{"compound": "wurtzite gallium nitride", "system": "Zn-on-Ga substitution complexed with a Cd-on-Ga substitution, charge 0, spin 1, about C1 symmetry, nucleus: Zn with 4 N at 2.00 to 2.02 Å, part of the defect, 2.02 Å from the atom with the most spin", "method": "r2SCAN on HSE06 geometries", "remark": "the isotropic part lacks core polarization", "isotropic ⁶⁷Zn hyperfine coupling a [MHz]": -18.4, "axial ⁶⁷Zn hyperfine coupling b (A∥ = a + 2b) [MHz]": -2.56}
{"compound": "zinc-blende SiGe", "space_group": "F-43m", "system": "interstitial Zn, an ordered alloy, charge +1, spin 1/2, about Td symmetry, nucleus: Zn with 4 Si at 2.50 Å and 6 Ge at 2.83 Å, part of the defect and with the most spin", "method": "DD-PBE0 on HSE06 geometries", "remark": "the isotropic part lacks core polarization", "isotropic ⁶⁷Zn hyperfine coupling a [MHz]": 739, "axial ⁶⁷Zn hyperfine coupling b (A∥ = a + 2b) [MHz]": 0.00}
{"compound": "rutile tin dioxide", "system": "Zn-on-Sn substitution, charge 0, spin 1, about C2v symmetry, nucleus: Zn with 4 O at 1.98 to 2.08 Å, part of the defect, 2.32 Å from the atom with the most spin", "method": "r2SCAN on HSE06 geometries", "remark": "a lower, rearranged state exists; the isotropic part lacks core polarization", "isotropic ⁶⁷Zn hyperfine coupling a [MHz]": -4.38, "axial ⁶⁷Zn hyperfine coupling b (A∥ = a + 2b) [MHz]": 0.14}
{"compound": "bixbyite indium(III) oxide", "space_group": "No. 206", "system": "Zn-on-In substitution complexed with a Ga-on-In substitution, charge 0, spin 1/2, on the In site with 6 O at a mean 2.18 Å and the In site with 6 O at a mean 2.19 Å, about C1 symmetry, nucleus: Zn with 5 O at 2.00 to 2.30 Å, part of the defect, 2.66 Å from the atom with the most spin", "method": "PBEsol on HSE06 geometries", "remark": "a lower, rearranged state exists; the isotropic part lacks core polarization", "isotropic ⁶⁷Zn hyperfine coupling a [MHz]": -13.3, "axial ⁶⁷Zn hyperfine coupling b (A∥ = a + 2b) [MHz]": 3.07}
{"compound": "B4 zinc oxide", "system": "N-on-O substitution complexed with an Ag-on-Zn substitution, charge +3, spin 1/2, about Cs symmetry, nucleus: Zn with 3 O at 1.89 to 1.93 Å, 2.82 Å from the atom with the most spin, mean of 2 alike", "method": "hybrid DFT (HSE06)", "remark": "the isotropic part lacks core polarization", "isotropic ⁶⁷Zn hyperfine coupling a [MHz]": 2.92, "axial ⁶⁷Zn hyperfine coupling b (A∥ = a + 2b) [MHz]": 1.08}